Crystal  Symmetry  System  Method  Remark  Result
alpha-Al₂O₃  -  Cu_Al, spin magnetic moments of 1 and 0 μB in charge states -1 and -2, respectively  HISS  -  mass-weighted structural difference ΔQ = (Σ mi ΔR_i²)^½ between charge states -1 and -2 3.77 amu^½ Å; max. atomic displacement, -1/-2 0.43 Å
a-Ga-Zn-O (cation ratio Ga:Zn = 1:1)  -  Zn atom (bonded to 4 O; 3.97 Å from the defect) at an O vacancy holding two H (charge +2; as one H on metal and a hydroxyl; the missing O was bonded to 2 Ga and 1 Zn; nearest metals Zn at 1.7 Å, Ga at 1.8 Å, Ga at 3.0 Å, Ga at 3.1 Å and Ga at 3.6 Å)  DFT-r2SCAN  not checked against measurements; a learned potential made the glass; includes a lasting rearrangement of the glass; without the cell's charged background, about 0.2 eV higher per unit of positive charge; with the core hole its sign may differ  ΔEB(Zn 1s, initial state) with respect to the pristine-film Zn average 0.03 eV; initial-state ΔBE(Zn 1s) vs. the same atom without the defect 0.27 eV
adsorbate-free In₂O₃(111) in the bixbyite structure  -  surface In atom (bonded to 5 O, and to O of the adsorbate; 0.9 Å below the adsorbate-free surface's top heavy atom) beside intact adsorbed MeOH, surface concentration Γ = 0.56 nm⁻²  HSE06 ΔSCF on r2SCAN+rVV10 geometries  its calibration, in a metal, may not carry over  BE(In 3d5/2) relative to E_vac of the surface prior to adsorption (single-line experimental calibration) 449.28 eV
interstitial H near the interface of HfO2 on In-terminated InP(001)  -  4.5 Å into the InP from interface 2, the lower cation-terminated (001) face of InP against HfO2, bonded to 1 H at charge +1, bonded to 1 In at charge -1  TASK  one site in one model; the defect moves or rebonds away from this site; its depth differs with its charge; the same calculation in HSE06 missed its lab check  disproportionation energy U_eff for 2 D^q → D^(q+1) + D^(q−1), q = 0 -2.94 eV
clean Mo(110)  -  band of the Mo-C stretch of CH3 bonded to Mo and Si (mixed with the skeletal bend at Si bonded to three C and three Mo; one mode per cell) at the reacting site after the step SiHMe3 → SiMe3* + H*, cell area 1.1 nm²  DFT-PBEsol  not checked against measurements; the product may have lower forms  infrared band strength per cell for out-of-plane polarisation 4.3 km/mol
Ga-on-Hf substitutional defect near the amorphous HfO₂/amorphous In₃GaZn₂O₈ heterointerface  -  at a depth of 1.9 Å in amorphous HfO₂ from interface 1, 8-fold coordinated by O  HISS  one site in one model; a metastable level in HSE06; includes a wider rearrangement of the stack; involves a charge at which the stack's own anions bond to each other; not converged with the cell's size; the same calculation in HSE06 missed its lab check  ε(+1/0) − E_VBM, a-In₃GaZn₂O₈ 2.57 eV
ZnSe (F-43m) with Cl on 6.25% of the Se sites (1.4×10²¹ cm⁻³)  -  periodic array of neutral dopants, at the undoped r2SCAN lattice, no spin-orbit coupling  LAK on r2SCAN geometries  not checked against measurements  impurity potential seen by electrons 1.25 eV from EC at a crystal momentum transfer of 1.11 Å⁻¹ (rms matrix element × V_cell) 52 eV Å³
a-In-Zn-O (cation ratio In:Zn = 1:1)  -  In atom (bonded to 4 O; to 5 O without the defect; 2.35 Å from the defect) at an O vacancy (charge +2; the missing O was bonded to 3 In and 1 Zn; nearest metals In at 2.0 Å, Zn at 2.2 Å, In at 2.4 Å, In at 2.5 Å and In at 3.5 Å)  HSE06 on r2SCAN geometries  such values missed their lab check, which had only other elements; a learned potential made the glass  ¹¹⁵In NQCC (C_Q) -160 MHz
monoclinic HfO2  P21/c  S on O's site next to Sn on Hf's site, in its lowest form at each charge  DFT-r2SCAN  not checked against measurements  algebraically smallest eigenvalue of Pij, the elastic dipole tensor, in the 0 charge state (positive if the crystal expands) 1.7 eV; median of the three elastic dipole tensor eigenvalues for the defect with charge 0 (positive when the crystal tends to expand) 16.9 eV; elastic dipole tensor, max. principal value (q = 0, > 0 for expansion) 20.1 eV
gas-phase reaction MoH2Cp2 + Si(NH2)4 → MoH(NHSi(NH2)3)Cp2 + H2  -  second reactant: a molecular model of an amino group; surface modeled: silicon nitride  PBE0-D3(BJ)//ωB97X-D3(BJ)  not checked against measurements  enthalpic barrier at 298 K from infinitely separated reactants along the singlet reaction path 273.2 kJ/mol
interstitial N at the coincidence interface of tetragonal MoSi2(110) with N-terminated wurtzite AlN(000-1)  -  0.71 nm² of interface per solute atom, surface cell ratio 4:9, relative rotation 0.1°, residual AlN strain -2.8% / -3.1%  DFT-r2SCAN  not checked against measurements; an idealized interface, with no sites tried inside the AlN; on the faces it's nearly two separate defects; may depend strongly on the coverage; the conductor would break within itself first; the fracture surfaces are metastable  energy to move a solute from an interstitial site in bulk MoSi₂ to the MoSi₂ fracture surface (negative if bound) -4.94 eV
unpassivated Si(100) reconstructed into asymmetric dimers with p(2×2) periodicity  -  band of the Si-N stretch of N bonded to two C and Si (mixed with the N-C stretch of CH3 bonded to N; one mode per cell) at the reacting site after the step Hf(NEtMe)4 → Hf(NEtMe)3* + NEtMe*, cell area 1.2 nm²  r2SCAN+rVV10  the product may have lower forms  vibrational frequency in the harmonic approximation 671 cm^-1; harmonic frequency with H replaced by D 612 cm^-1
ZrN  Fm-3m  in compression along [111], other stresses relaxed  DFT-r2SCAN  -  transverse strain ε_[11̄0] under an applied compressive strain of 12% 3.9 %; transverse strain ε_[11̄0] under an applied compressive strain of 14% 4.7 %; transverse strain ε_[11̄0] under an applied compressive strain of 16% 5.6 %; transverse strain ε_[11̄0] under an applied compressive strain of 18% 6.5 %; transverse strain ε_[11̄0] under an applied compressive strain of 20% 7.7 %; transverse strain ε_[11̄0] under an applied compressive strain of 22% 8.9 %
Ti-Al compound TiAl₃  I4/mmm  Y_Ti, chemical potentials bounded by the elemental phases or spontaneous vacancy formation, competing compounds not considered  PBEsol on r2SCAN geometries  not checked against measurements  solution energy of Y under Ti-rich conditions, relative to bulk Y 0.98 eV; solution energy of Y under Al-rich conditions, relative to bulk Y -0.64 eV
AlP (F-43m) with Te on 1.56% of the P sites (3.8×10²⁰ cm⁻³)  -  periodic array of neutral dopants, at the undoped r2SCAN lattice, no spin-orbit coupling  TASK on r2SCAN geometries  the same calculation in HSE06 missed its lab check  calculated dopant-induced band-gap change ΔEg between host-derived band edges -0.035 eV
InGaZnO4  P2/m  Si on Ga's site next to a vacancy of In, with its cations ordered, on the In site with 6 O neighbours at a mean 2.19 Å, net spin 2 μB at charge 0 and 1 μB at charge -1  DD-r2SCAN + one-dimensional multiphonon theory with HSE06 coupling  one charge is never the lowest (negative U); the same atoms are lower as another defect; from an extrapolated curve; near or past the s-wave limit, so it only shows fast capture; such values missed their lab check badly, and real capture can be far faster  σp(T = 300 K) for direct multiphonon capture of a hole at a defect of charge -1 2.7e-14 cm²